Simulation summary

| compound | symmetry | case | method | remark | result |
|---|---|---|---|---|---|
| splitting of an adsorbed H₂ molecule into 2 H adatoms on F-precovered Ru(0001), F coverage 11.8 nm⁻² | - | periodic surface cell of 1.02 square nanometres | harmonic transition-state theory on optB88-vdW//rev-vdW-DF2 | the same calculation in rev-vdW-DF2 missed its lab check on clean surfaces' barriers | log10(k_1/s⁻¹), forward step, T = 200 °C 2.7; log10(k_1/s⁻¹), forward step, T = 300 °C 4.0; log10(k_1/s⁻¹), forward step, T = 400 °C 4.9; log10 of the site-normalized backward rate constant in s⁻¹ at unit coverages, 300 °C 8.0; log10 of the reactive uptake coefficient at 300 °C, excluding site blocking by the layer -7.9 |
| Ir(111)-supported Nb3 cluster | - | putative global minimum, unreacted with the surface | PBEsol | the same calculation in r2SCAN+rVV10 missed its lab check; the program warned about an electronic state | cohesive energy per atom of the adsorbed cluster, including its bonding to the surface, vs. free atoms (positive = bound) 7.49 eV |
| half-monolayer (2×1) phase of O in triply coordinated sites on Mo(110) | - | C atom (in CH3; bonded to 3 H, and to 3 Mo of the surface) of the adsorbed product of the step InMe3 → InMe2* + Me*, θ = 0.89 nm⁻² | PBEsol ΔSCF on r2SCAN+rVV10 geometries | not checked against measurements; the product may have lower forms | C 1s CLS (ref.: C bonded to 3 H and In in InMe3 gas, WF of adsorbate-free surface added) -0.37 eV |
| amorphous HfO₂ with one added Na atom | - | q = +1 e, averaged over the simulation cells | r2SCAN | a learned potential made the glass | Bader charge of Na in the initial-state minimum before the hop 0.87 e; M_tot at the migration IS 0.0 Bohr magnetons; nearest-neighbor distance of Na in the initial state of migration 2.22 Å; E_strain(IS) of the amorphous host, migration 0.42 eV |
| oxidation of the Si-Ge linkage of the cluster SiH(GeH₃)₂-GeH₃, modelling SiGe, by aqueous CH₃COOOH in the presence of HF | - | one-step oxidation by 1 molar preassociated etchant with 3 added explicit waters | B3LYP-D4/C-PCM | this method missed its lab check; ωB97M-V's barriers for Ge and SiGe are far above those from measured etch rates | Gibbs free energy increase at 25 °C between the two points that define the ωB97M-V barrier 109.0 kJ/mol |
| bare rutile TiO2(110) | - | ordered monolayer of the carboxylic acid C8H8O2 (R-COOH → RCOO* + H*, R = benzyl, H* on a surface anion), 2.61 molecules per nm², 1 per cell | r2SCAN+rVV10 on rev-vdW-DF2 geometries | this kind of calculation missed its lab check; sensitive to the slab's thickness; such changes were mostly too negative | work function change upon coating (vacuum level shift, no band bending) -1.79 eV |
| gaseous Sc(SH)2 | - | name: bis(sulfanyl)scandium | G0W0@ωB97X-D3(BJ)//ωB97X-D3(BJ) | not checked against measurements | negative of the energy of occupied level 1 relative to vacuum, counted from the highest, degenerate levels grouped 7.0 eV; negative of the energy of occupied level 2 relative to vacuum, counted from the highest, degenerate levels grouped 9.6 eV; negative of the energy of occupied level 3 relative to vacuum, counted from the highest, degenerate levels grouped 9.8 eV; negative of the energy of occupied level 4 relative to vacuum, counted from the highest, degenerate levels grouped 10.8 eV; negative of the energy of occupied level 5 relative to vacuum, counted from the highest, degenerate levels grouped 10.9 eV; negative of the energy of occupied level 6 relative to vacuum, counted from the highest, degenerate levels grouped 13.5 eV |
| ordered Hf₀.₅Zr₀.₅O₂ | Pc, no. 7 | oxygen-site carbon neighboring oxygen-site carbon, polar orthorhombic phase, Hf and Zr in alternate (001) planes, charge +1, spin 1/2, on the O site with 2 Hf and 2 Zr at a mean 2.19 Å and the O site with 2 Hf and 2 Zr at a mean 2.19 Å, about C1 symmetry, nucleus: C with 1 C at 1.30 Å, 2 Zr at 2.24 to 2.28 Å and 2 Hf at 2.43 to 2.62 Å, part of the defect and with the most spin | DD-PBE0 on HSE06 geometries | this charge is never the stable one | carbon-13 contact hyperfine coupling 1.56 MHz; b(¹³C) (where A∥ = a + 2b) 25.3 MHz; N↑ − N↓ in the atom's Voronoi cell 0.280 electrons |
| α-cristobalite SiO₂(101) slab with 4.9 single Si–OH groups per square nanometer of surface | - | reaction O-AlBr2* + NH3 → O-AlBr(NH2)* + HBr (co-reactant's ligand exchange; following O-H* + AlBr3 → O-AlBr2* + HBr; the grafted Al is bonded to one O and one OH of the surface), computational cell spanning 1.63 nm^2 | r2SCAN+rVV10 | the saddle covers only part of the step; the saddle may be that of another motion | change in outward dipole moment per cell from the initial surface to the transition state 0.09 e Å |
| baddeleyite-type HfO₂ | - | hafnium-site tin neighboring a hydrogen interstitial defect, net magnetization 0 μB (q = +1), 1 μB (q = 0) | HISS | one charge is never the lowest (negative U); from an extrapolated curve; such barriers missed their lab check, and real ones can be far lower | electron capture barrier E_b (classical, CCD, initial charge state q = +1) 0.00 eV |
| Pt(CH₂CHCH₂)₂ + HBr → Pt(CH₂CHCH₂)Br + CH₃CHCH₂ (gas-phase protonolysis) | - | - | r2SCAN-D4//ωB97X-D3(BJ) | the same calculation in ωB97M-V missed its lab check on transition metals' reaction enthalpies | ΔH_rxn at 298 K -40.7 kJ/mol |
| a-InGaZnO₄ model prepared by cooling at 3 K/ps | - | O atom (bonded to 1 In, 1 Ga and 2 Zn; 2.74 Å from the defect) at an O vacancy with one H 4.4 Å away (charge +1; as H on metal; the missing O was bonded to 2 Ga and 1 Zn; the metals nearest to the vacant site are Ga at 1.8 Å, Ga at 2.0 Å, Zn at 2.7 Å, Zn at 2.9 Å and Zn at 3.2 Å) | r2SCAN | not checked against measurements; a learned potential made the glass; without the cell's charged background, about 0.2 eV higher per unit of positive charge; with the core hole its sign may differ | O 1s BE shift (initial state only) vs. mean O BE of the defect-free film 0.29 eV; change in the atom's initial-state O 1s binding energy on introducing the defect 0.10 eV |